First-principles data

HSE06 gives Ge1 Hg1 K2 Se4 (I-42m, no. 121) an energy of formation of -0.80 eV per atom.